At the DFT (PBEsol) level, a neutral interstitial H atom in ordered CuIn₀.₅Ga₀.₅O₂ (space group P3̄m1, #164) (32-atom supercell) shows a largest shift of a host atom of 0.085 Å.

According to DFT (PBE), a neutral interstitial C atom in ordered W₀.₇₅Mo₀.₂₅ (space group Cmmm, #65) (36-atom supercell) has a largest shift of a host atom of 0.364 Å.

At the DFT (PBE) level, a neutral interstitial H atom in BaPdF₄ (space group I4/mcm, #140) (24-atom supercell) shows a largest shift of a host atom of 0.409 Å.

According to DFT (PBE), a neutral Mo interstitial in Ba2MnMoO6 (space group I4/mmm) (30-atom cell) (remark: doubtful) has a largest shift of a host atom of 2.845 Å.

At the DFT (PBEsol) level, a neutral O interstitial in Zr2SiGeO8 (space group I-4) (24-atom cell) shows a largest shift of a host atom of 0.966 Å.

According to DFT-LDA, a neutral Sn interstitial in SnSi3Ge4 (space group P3m1) (32-atom cell) has a largest shift of a host atom of 1.852 Å.

At the DFT (PBEsol) level, a neutral interstitial N atom in fcc Ti (27-atom supercell) shows a largest shift of a host atom of 0.046 Å.

According to DFT (PBE), a neutral Cs self-interstitial in Cs₂SnI₆ (space group Fm3̄m, #225) (36-atom supercell) has a largest shift of a host atom of 1.917 Å.

At the r2SCAN meta-GGA level, a neutral missing Si atom (next to 2 C) in ordered Si₂.₅Ge₀.₅C₂ (space group Cm, #8) (30-atom supercell) shows a largest shift of a host atom of 0.413 Å.

At the DFT (PBEsol) level, a neutral Li self-interstitial in LiYHfZr (space group P3m1, #156) (36-atom supercell) (remark: doubtful: the cells may differ in a second way, such as a distortion that only some of them made, so their differences needn't come from the stated change) shows a largest shift of a host atom of 3.179 Å.

At the r2SCAN meta-GGA level, a neutral As self-interstitial in CdAs₂ (space group I4₁22, #98) (24-atom supercell) shows a largest shift of a host atom of 0.929 Å.

At the DFT (PBEsol) level, a neutral La self-interstitial in LaPb₃ (space group P4/mmm, #123) (32-atom supercell at +1% (001) epitaxial strain) shows a largest shift of a host atom of 0.593 Å.

According to DFT (PBE), a neutral interstitial Li atom in YLuTa₂O₈ (space group P2, #3) (24-atom supercell) has a largest shift of a host atom of 0.237 Å.

At the DFT (PBEsol) level, a neutral Si interstitial in SiGe (space group R-3m) (64-atom cell) shows a largest shift of a host atom of 0.112 Å.

At the r²SCAN+D3(BJ) level, a neutral S interstitial in W2S2SeTe (space group P3m1) (24-atom cell) (remark: doubtful: the cells may differ in a second way, such as a distortion that only some of them made, so their differences needn't come from the stated change) shows a largest shift of a host atom of 1.631 Å.

According to DFT (PBEsol), a neutral Ge interstitial in GeSiO4 (space group C2221) (24-atom cell) has a largest shift of a host atom of 0.845 Å.